Calculated properties

compound; symmetry; system; method; remark; result
bixbyite In2O3; Ia-3; Ir on In's site, S6-symmetric In site, charge +1, 1 unpaired electron, no free-carrier scattering, 1e20 defects/cm³; r2SCAN + T-matrix and Boltzmann transport; "this method missed its lab check on dopants that give free carriers; the defect's scattering is probably a little low; leaves out scattering by the defect's spin or reorientation"; "relative lowering of the 300 K lattice thermal conductivity 5.7 %; added lattice thermal resistivity Δ(1/κ_L) at 300 K 4.5 m K/kW"
amorphous SiO2 with 4.1 F per nm²; -; Hf atom (bonded to 11 C and O, and to F of the surface) of intact adsorbed Hf(MeCp)2Me(OMe), coverage 0.69 per nm²; PBEsol ΔSCF on r2SCAN+rVV10 geometries; "not checked against measurements; one small patch, and a learned potential made the glass; the surface is metastable, as it has a lower form; partly dissociated, with a bond stretched by over 18%; less sure for a transition metal in a compound"; core-level Hf 4f7/2 binding-energy shift (relative to Hf bonded to O and 11 C in gaseous Hf(MeCp)2Me(OMe)) 0.94 eV
C(CH₃)CH₂CH₂CH₂CH₂ ring adsorbed on Hf/N-terminated HfN(100); -; -; r2SCAN+rVV10//rev-vdW-DF2; the same calculation in rev-vdW-DF2 missed its lab check; formation energy referenced to gas-phase CH₄ and H₂ 3.91 eV
RuAl (ruthenium aluminide); Pm3̄m, #221; solute K atoms, element-rich limits at μ_i = μ_i(pure element) or where a vacancy formation energy reaches zero, other compounds neglected; r2SCAN; "this method missed its lab check; may not be converged with the cell's size; this route is in doubt"; "activation energy for Ru-vacancy-mediated diffusion at equilibrium under Ru-rich conditions, referenced to the most stable site 3.55 eV; equilibrium activation energy for diffusion by the Ru vacancy mechanism, relative to its most stable site (Al-rich limit) 2.13 eV"
NbBr₅ + SiHCl₃ → Nb(SiCl₃)Br₄ + HBr (silylation, gas phase); -; -; ωB97X-D3(BJ); -; "ΔS‡(298 K, 1 bar) relative to separated reactants on the singlet surface -184.5 J/(mol K); ZPE(TS) − ΣZPE(isolated reactants) for the singlet path -4.7 kJ/mol"
amorphous SiO_x (x = 1.75) in a supercell of composition Si₄₀O₇₀; -; one N2 molecule, most stable location in one simulation box, center-to-nearest-atom distance in undisturbed glass: 3.39 Å, shortest contact: N···O 3.22 Å; rev-vdW-DF2 on r2SCAN+rVV10 geometries; "not checked against measurements; the glass is a bond-switching model"; solution energy E_sol (gas-phase reference, negative = bound) -0.33 eV
β-phase Si₃N₄ (0001) surface functionalized with NH₂ at 6.0 groups/nm² and NH at 6.0 groups/nm²; -; etch step (*N)2(*NH)Si(CH3) + HF(g) + H2O(g) → (*N)2(*NH)SiF + CH4(g) + H2O(g) (HF replacing CH3, with H2O as the proton's relay), 1.50 nm² slab model; rev-vdW-DF2//r2SCAN+rVV10; "r2SCAN+rVV10 missed its lab check on barriers; a proton is already shared or passed in the adsorbed state"; intrinsic activation barrier (referenced to the adsorbed reactants) 2.00 eV
wurtzite GaN; P63mc; Zn on Ga's site next to a vacancy of Ga, net spin 1 μB at charge +1 and 0 μB at charge 0; r2SCAN; "the same atoms are lower as another defect; such values missed their lab check"; free-to-bound emission linewidth at 0 K (electron capture in charge state +1) 0.39 eV
baddeleyite-type hafnium dioxide; -; C_O-La_Hf, charge -2, spin 1/2, on the O site with 4 Hf at a mean 2.20 Å, about C1 symmetry, nucleus: O with 3 Hf at 2.03 to 2.10 Å, 2.84 Å from the atom with the most spin; HSE06; -; "¹⁷O principal hyperfine coupling constant (smallest in magnitude) -3.87 MHz; ¹⁷O HFC principal value A_ii (second largest in magnitude) -4.08 MHz; ¹⁷O A-tensor eigenvalue of largest magnitude -10.2 MHz; core-polarization contribution to the ¹⁷O isotropic hyperfine coupling constant 1.35 MHz"
Ni (nickel); Fm3̄m, #225; pure shear stress on the (111) plane in the [11̄0] direction; PBEsol; -; "strain energy at 15.8% shear strain 51.2 meV atom⁻¹; strain energy at 17.5% shear strain 59.0 meV atom⁻¹"
adsorbate-free Rh(111); -; "band of the umbrella of CH3 bonded to N (mixed with the antisymmetric deformation of CH3 bonded to Si; 2 modes per cell) at the reacting site after the step SiMe3(NMe2) → SiMe3* + NMe2*, A_cell = 1.0 nm²"; r2SCAN+rVV10; "such values missed their lab check in r2SCAN+rVV10; the product may have lower forms"; "ω_harm (lowest mode of the band) 1408 1/cm; upper end of the band's harmonic frequency range 1434 1/cm"
α-germanium; -; S_Ge-Sn_Ge, total spin moment of 0 μB in the +2 charge state and 1 μB in the +1 charge state; HISS; this method missed its lab check; "transition level ε(+/2+) measured from the VBM 0.54 eV; transition level ε(+/2+) measured down from the CBM 0.53 eV"
reaction Si₂H₆* → 2 SiH₃* on Si-terminated TaSi₂(101̄2) precovered with 6.5 I per nm²; -; lateral cell area: 1.53 nm²; harmonic transition-state theory on RPBE//rev-vdW-DF2; "the surface itself rearranges; the layer rearranges into a higher form than its reference, and a lower one may exist; an adsorbed state may be short-lived; the search may have missed a lower arrangement of the layer; no saddle, and the path may rise further"; log10(k_rev/s⁻¹) at 300 °C, per site at unit coverages 7.7
Ir(CO)₂* → Ir(CO)* + CO* on Ir(100); -; -; optB88-vdW//rev-vdW-DF2; this method puts whole depositions too far uphill; ΔE_r (each adsorbed species calculated separately) -0.21 eV
amorphous MgSiO3; -; one N2 molecule, at one cell's lowest site, centred 2.36 Å from the nearest atom of the undisturbed glass, closest contact N to Mg 2.30 Å; r2SCAN+rVV10; "not checked against measurements; a learned potential made the glass"; "solution energy E_sol (gas-phase reference, negative = bound) 0.40 eV; solution-energy zero-point correction ΔE_ZPE 0.06 eV"
polar Pca2_1 Hf₀.₅Zr₀.₅O₂(001) slab between the Ta faces of two TaN(111) electrodes shorted together; -; 8 cation planes thick, ordered alloy, rock-salt TaN strained to fit the film, abrupt single-domain model, polarization counted from cubic fluorite, with 1 O added for each outermost cation at its top interface, polarized toward the top interface, at the interface that the polarization points away from; r2SCAN+rVV10; "not checked against measurements; an electrode reconstructed"; "height of the first electrode layer above the film's outermost cations 2.80 Å; first-layer buckling of the electrode 0.14 Å; σ_Bader (electrode half next to the interface) 5.05 e/nm²; average net Bader charge of the outermost O in the film -1.35 e; greatest out-of-plane protrusion of the film's O atoms past its interfacial cation layer 1.60 Å"
Ga₂O₃(010) (β phase, clean surface); -; "band of the antisymmetric C-H stretch of CH3 bonded to N (mixed with the C-H stretch of CH3 bonded to Si; the lower in wavenumber of 2 such; 2 modes per cell) at the reacting site after the step SiMe3(NMe2) → SiMe3* + NMe2*, A_cell = 1.4 nm²"; rev-vdW-DF2; "such values missed their lab check in r2SCAN+rVV10; the product may have lower forms"; intensity-weighted mean harmonic frequency 2987 1/cm
layered hexagonal (held flat) GaN with Li on 16.7% of the cation sites and Ta on 16.7% of the cation sites; -; stress-free, one quasi-random Ga32Li8Ta8N48 cell; r2SCAN; not checked against measurements; "unit-cell dimension a 3.387 Å; c-axis lattice constant 4.596 Å"
non-crystalline In–Ga–Zn oxide with [In]:[Ga]:[Zn] = 4:1:1; -; O atom (neighbours Ga at 1.85 Å (which has 4 O), Zn at 1.92 Å (5 O), In at 2.17 Å (6 O)), undefected host, quenched structure no. 6, broadening width 1 eV, energies corrected to reproduce the experimental peak in ZnO; LAK with a full core hole on r2SCAN geometries; "not checked against measurements; a learned potential made the glass"; "X-ray absorption cross-section σ at O K-edge peak 1 of 3 1.17 Mb; oxygen K-edge photoabsorption cross section at peak 2 of 3 0.71 Mb; oxygen K-edge X-ray absorption cross section at peak 3 of 3 0.38 Mb"
H-terminated Si₀.₅Ge₀.₅(100)-(2×1) with one H per dimer atom; -; etch step (*Ge)(*Si)(*SiH)GeH + H(g) → (*Ge)(*Si)GeH2 + *SiH• (H• breaking the Ge-Si dimer bond, from the Ge side), at a site with one Ge that starts bonded to H at 1.54, Si at 2.40, Si at 2.46 and Ge at 2.44 Å, whose 2.46 Å bond breaks, 1.22 nm² cell; r2SCAN+rVV10; one random arrangement of the alloy; length of the newly formed Ge–H bond in the product 1.54 Å
bare Mo(110); -; ordered monolayer of the carboxylic acid C12H22O2 (R-COOH → RCOO* + ½ H2, R = undec-10-enyl), 4.77 molecules per nm², 1 per cell; rev-vdW-DF2; a carboxylate has bent over, and binds through its carbon too; "number of gauche defects in the chains 0 per cell; average number of bonds anchoring the adsorbate to the surface 6 per molecule; mean bond length between adsorbate O and surface Mo 2.17 Å; mean bond length between adsorbate C and surface Mo 2.45 Å"
unmodified NiAl (110) surface; -; ordered monolayer of the phosphonic acid C11H25O3P (R-PO(OH)2 → RPO3H* + ½ H2, R = undecyl); BEEF-vdW on rev-vdW-DF2 geometries; this kind of calculation missed its lab check; optimal packing density in terms of energy per molecule, comparing 3.46 and 4.33 4.33 molecules/nm²
gas-phase protolysis TiCpCl3 + HI → TiCpCl2I + HCl; -; -; PBE0-D3(BJ)//ωB97X-D3(BJ); the same calculation in ωB97M-V missed its lab check on transition metals' reaction enthalpies; ΔH_rxn at 298 K 3.7 kJ/mol
an extra He atom in amorphous WSi2; -; in one cell, at the highest saddle of the easiest endless path, with nearby atoms Si 1.68, Si 2.10, W 2.92 Å away, without zero-point energy; r2SCAN; "not checked against measurements; for H in metallic glasses such barriers are mostly above the measured ones; a learned potential made the glass"; "apparent activation energy of He permeation per atom, gas-phase reference 3.85 eV; diffusion energy barrier 2.57 eV"